Crystal, Functional, Formation energy referenced to the atom in crystalline Si [eV], Reaction energy of the hop [eV]
"C hopping along NH(for O)-Si⁴⁺-O at a Si(001)/SiO2 interface, model B (around 12: Si-O-Si 138° and 133°) at -3.0% strain", "r2SCAN (CP2K, on a learned potential's structure)", 3.58, 1.18